Task: estimate the the Boltzmann equation for a metal (on r²SCAN's electron-phonon coupling, with PBEsol's spin-orbit correction) result for ThCoGe2 (Cmcm).
Answer: mean free path of electrons at 300 K 5.8 nm, phonon-limited resistivity at 300 K 30.67 μΩ cm, resistivity at 300 K of a square wire 8 nm wide in r2SCAN, with any correction for spin-orbit coupling 33.8 μΩ cm, Drude lifetime of the electrons at 300 K in r2SCAN, with any correction for spin-orbit coupling 10.7 fs, ratio of the highest to the lowest resistivity by direction in r2SCAN, with any correction for spin-orbit coupling 3.60 and phonon-limited resistivity at 300 K along the best direction in r2SCAN, with any correction for spin-orbit coupling 20.90 μΩ cm

Task: estimate the phonons alone in r²SCAN, at 300 K result for La3CoZn (C2/m).
Answer: mean free path of electrons at 300 K 1.9 nm and phonon-limited resistivity at 300 K 177.98 μΩ cm